[r2SCAN] YIn(BO3)2 in R-3: magnetic moment = 0.0 μB/atom